vacancy-compensated Nd-doped HfO2 (monoclinic, P21/c) with 6.25% Nd on cation sites and 1.56% vacancies on O sites, epitaxially strained to the (001) plane of the polar phase at +2% biaxial strain, in its own lowest-energy orientation, single Hf30Nd2O63 SQS by r²SCAN+rVV10 → mass density ρ 9.867 g/cc, effective polar optical phonon frequency 333 cm-1
bare Ru(0001) surface, reaction HfCl4 → HfCl3* + Cl* at a full inhibitor layer of butylphosphonic acid (bound by BuPO3H2 → PC4H10O3* + ½ H2; 5.7 per nm²), less one molecule per cell,, 10 Pa gas pressure, 1.57 nm² cell by transition-state theory on optB88-vdW//r²SCAN+rVV10 (remark: not checked against measurements; from a constrained structure, not a true saddle; the inhibitors move aside, over an unknown barrier; the reference layer relaxed to a lower form; the top may be a constrained point on the way into the layer; with estimated vibrations) → Arrhenius E_a of the reaction from the adsorbed state at 250 °C 1.93 eV, log10(k/s⁻¹) from the adsorbed state at 250 °C -5.7, log10(k_rev/s⁻¹) at 250 °C -15.2, log10 of the probability of reaction per gas-surface collision at 250 °C -18.7
a free-standing (111) film of 5 cation layers cut from polar orthorhombic (Pca21) ZrO2, polar axis c, at -3% biaxial strain, bare, faces named by its polarization as cut by r²SCAN+rVV10 (remark: not checked against measurements; the film left that phase as it relaxed, and what it became depends on the search) → ⟨d_bond⟩ in cation layer 1 from the P+ face 2.165 angstrom, ⟨d_bond⟩ in cation layer 2 from the P+ face 2.159 angstrom, ⟨d_bond⟩ in cation layer 3 from the P+ face 2.156 angstrom, ⟨d_bond⟩ in cation layer 4 from the P+ face 2.159 angstrom, ⟨d_bond⟩ in cation layer 5 from the P+ face 2.165 angstrom
amorphous Ta2O5 with 4.7 OH per nm², reaction Hf(NO3)4 → Hf(NO3)3* + NO3* (with one of the surface's OH pulled off it and onto the Hf), 1.27 nm² cell by r²SCAN+rVV10 (remark: one patch of a glass that a learned potential made; the slab has a lower form) → product-state length of the newly formed Hf–O bond 1.88 angstrom, product-state length of the newly formed O–Ta bond 2.27 angstrom